{"compound": "4H-SiC", "space_group": "P6_3mc", "system": "substitutional Re on the Si site, 4H polytype, charge +1, spin 1, on the quasi-cubic site of Si, about C3v symmetry, nucleus: Re with 4 C at 1.97 to 1.99 Å, part of the defect and with the most spin", "method": "DD-PBE0 on HSE06 geometries", "remark": "transition-metal guests' couplings missed their lab check; the orbital term is left out, and may be large", "anisotropic ¹⁸⁷Re hyperfine constant b (A∥ = a + 2b) [MHz]": 16.3}